Computed values

Formula & Symmetry & Case & Method & δIS (Ir, rel. to Ir metal) [mm/s] \\
\hline
tetragonal Al2PtIrNi2Mn2 & P-4m2 & Ir-193 Mossbauer data & r2SCAN meta-GGA & 0.47 \\